Calculated properties

formula & symmetry & functional & cell volume per atom [Å^3/atom] \\
\hline
thorium oxycarbonate & Pmma & r2SCAN+rVV10 & 17.0 \\
LiTm$_2$PS$_2$ & P$\bar{3}$m1 & r²SCAN & 20.4 \\
Ir-Al compound IrAl$_6$ & Cmcm & GGA-PBEsol & 15.6 \\
BSe & P-62c & r2SCAN+rVV10 & 16.8 \\